Simulation summary

Task: estimate the HSE06 hybrid DFT result for SrCaTiSnO6 (space group Pmmm) (remark: doubtful: it includes the strain energy of another functional's geometry).
Answer: energy of mixing ΔE_mix (reference states: Sr2TiSnO6 and Ca2TiSnO6, both in space group P4/mmm) 1.177 meV per atom